r2SCAN predicts that ZnTi4N2 [Cmcm] has an energy of formation of -1.3 eV per atom.